DFT results

HF-modified (0.7 nm⁻²) reconstructed a-SiO2 surface with OH, recoil ejection of Si(OH)2 from the surface, COM kick to Si(OH)2 along the outward normal, 2 Si-O bonds to slab, group's Si at depth 2.52 Å from topmost atom, A_cell = 1.45 nm², T = 0 K | r2SCAN molecular dynamics (remark: not checked against measurements; a learned potential made the glass) | outward kinetic energy left to the SiO(OH)2 once it has escaped (estimated after a recoil of 16.64 eV): 0.96 eV | outward kinetic energy left to the SiO(OH)2 once it has escaped (estimated after a recoil of 19.71 eV): 5.08 eV